DFT results

According to r2SCAN, a (110)-oriented surface of Ir2Cu3Ge2 (No. 72) has an electron work function of 4.93 eV.

According to r2SCAN, Fe3CuAl4 (No. 1) (remark: the magnetic order is undecided) has a highest magnetic moment on any atom of 2.50 μB, a μ0M of 0.00 T and a magnitude of the spin polarisation P at the Fermi energy of 0.00 %.